r2SCAN run on Co3NiB2 [Pma2] finished: bulk modulus = 268 GPa
r2SCAN+rVV10 run on Ba3LaZr2Ti2N8 [Cm] finished: density = 5.96 g/cm³, energy above competing phases = 45 meV/atom, cohesive energy = 6.05 eV/atom, states at Fermi level = 0.28 per eV per atom
r2SCAN+rVV10 run on GeSbTe3 [R-3] finished: volume = 32.7 Å³/atom
r2SCAN+U run on MoO3 [P63/mcm] finished: electronic permittivity = 5.13, lowest optical vibration = -198 cm⁻¹, highest vibration at Γ, with the longitudinal shift = 1020 cm⁻¹, largest principal refractive index = 2.55, largest principal Born charge of Mo = 11.30 e [experimental value: MoO3 (Pnma): electronic permittivity 5.7]